Ca2Pd4P3 (I-4m2) / r²SCAN / resistivity × MFP, worst axis: 50.3 ×10⁻¹⁶ Ω m²
Al1 La6 Zn2 (Immm, orthorhombic) / r²SCAN / resistivity × MFP, worst axis: 29.5 ×10⁻¹⁶ Ω m²
CaFeCoAs2 (I-4m2) / r²SCAN / resistivity × MFP, worst axis: 27.3 ×10⁻¹⁶ Ω m²
MgZr3Al (Cmcm) / r²SCAN / resistivity × MFP, worst axis: 50.1 ×10⁻¹⁶ Ω m²
CaPd5Sb3 (Cmcm) / r²SCAN / resistivity × MFP, worst axis: 39.8 ×10⁻¹⁶ Ω m²
Au1 Pd6 Sb1 Sr2 (C2/m, monoclinic) / r²SCAN / resistivity × MFP, worst axis: 33.2 ×10⁻¹⁶ Ω m²
Ca8 Pd6 Sr1 (R-3, rhombohedral) / r²SCAN / resistivity × MFP, worst axis: 30.5 ×10⁻¹⁶ Ω m²
Os3 Pa2 Si1 (R-3m, rhombohedral) / r²SCAN / resistivity × MFP, worst axis: 18.3 ×10⁻¹⁶ Ω m²
Co2 Fe1 Pt6 (C2/m, monoclinic) / r²SCAN / resistivity × MFP, worst axis: 15.9 ×10⁻¹⁶ Ω m² / transport spin polarisation: 47 %
Co8 V1 Y3 (R3m, rhombohedral) / r²SCAN / resistivity × MFP, worst axis: 22.3 ×10⁻¹⁶ Ω m² / transport spin polarisation: 44 %
In1 Pd2 Zr3 (P4/mmm, tetragonal) / r²SCAN / resistivity × MFP, worst axis: 18.1 ×10⁻¹⁶ Ω m²
Mg3Au4 (R-3) / r²SCAN / resistivity × MFP, worst axis: 13.0 ×10⁻¹⁶ Ω m²
Ag1 Mg3 Pd4 (R-3m, rhombohedral) / r²SCAN / resistivity × MFP, worst axis: 11.3 ×10⁻¹⁶ Ω m²
Cu1 Pt14 W1 (P4/mmm, tetragonal) / r²SCAN / resistivity × MFP, worst axis: 11.2 ×10⁻¹⁶ Ω m²
Fe1 Ir9 Zr2 (P4/mmm, tetragonal) / r²SCAN / resistivity × MFP, worst axis: 13.5 ×10⁻¹⁶ Ω m² / transport spin polarisation: -7 %
Ni1 Sn3 Y2 (Cm, monoclinic) / r²SCAN / resistivity × MFP, worst axis: 27.5 ×10⁻¹⁶ Ω m²
Sc5Pd2 (Cccm) / r²SCAN / resistivity × MFP, worst axis: 36.2 ×10⁻¹⁶ Ω m²
Pt2IrTe6 (P-31m) / r2SCAN+rVV10 / resistivity × MFP, worst axis: 46.4 ×10⁻¹⁶ Ω m²
Cu1 Sn1 Y2 (Amm2, orthorhombic) / r²SCAN / resistivity × MFP, worst axis: 48.7 ×10⁻¹⁶ Ω m²
Au1 Ba2 Sb3 (Fmmm, orthorhombic) / r2SCAN+rVV10 / resistivity × MFP, worst axis: 107 ×10⁻¹⁶ Ω m²
Ca2MnPt4Ga3 (P-4m2) / r²SCAN / resistivity × MFP, worst axis: 35.7 ×10⁻¹⁶ Ω m²
Ga9 Pt2 Sr3 (Immm, orthorhombic) / r²SCAN / resistivity × MFP, worst axis: 42.9 ×10⁻¹⁶ Ω m²
In3 Ru1 Si2 Y3 (P-62m, hexagonal) / r²SCAN / resistivity × MFP, worst axis: 44.8 ×10⁻¹⁶ Ω m²
Ca3 Ni8 Pt1 (R-3m, rhombohedral) / r²SCAN / resistivity × MFP, worst axis: 22.1 ×10⁻¹⁶ Ω m² / transport spin polarisation: 17 %
Au1 Mg1 O6 Pt2 (Cmmm, orthorhombic) / r²SCAN / resistivity × MFP, worst axis: 107 ×10⁻¹⁶ Ω m²
ScFe4Si2 (Pnnm) / r²SCAN / resistivity × MFP, worst axis: 42.3 ×10⁻¹⁶ Ω m²
ThV2Si2C (P4/mmm) / r²SCAN / resistivity × MFP, worst axis: 43.2 ×10⁻¹⁶ Ω m²
Fe1 Ir5 Rh6 (Immm, orthorhombic) / r²SCAN / resistivity × MFP, worst axis: 11.8 ×10⁻¹⁶ Ω m²
Ga2 Mg1 (P6₃/mmc, hexagonal) / r²SCAN / resistivity × MFP, worst axis: 23.9 ×10⁻¹⁶ Ω m²
Ag4 Ba3 Pt2 (C2/m, monoclinic) / r²SCAN / resistivity × MFP, worst axis: 57.0 ×10⁻¹⁶ Ω m²
C1 S2 V2 (R-3m, rhombohedral) / r2SCAN+rVV10 / resistivity × MFP, worst axis: 116 ×10⁻¹⁶ Ω m²
Mn6Ge5 (C2/m) / r²SCAN / resistivity × MFP, worst axis: 37.5 ×10⁻¹⁶ Ω m² / transport spin polarisation: 7 %